Computed values

TaW3Se6Te2 [P3m1], Sb substituting for Te (next to 3 Ta), 1 in 6 | r²SCAN+D3(BJ) | cell length a: 3.348 angstrom | cell parameter along the c axis: 26.97 angstrom | average of the 3 shortest interatomic distances from the doping site: 2.952 angstrom | volumetric strain based on volume per atom: -1.147 %